First-principles data

Q: What does r2SCAN+rVV10 shifted to the HSE06 gap give for trigonal RaSr₂Te₃ (P3̄m1)?
A: The theoretical onset energy in excess of the band gap Eg is 0.61 eV, the absorption threshold for vertical transitions at α = 10 μm⁻¹ is 3.17 eV, the direct absorption coefficient at 589 nm is 0.00 per μm and the ideal solar cell efficiency for a 0.5 μm thick absorber with direct absorption only is 3.4 %.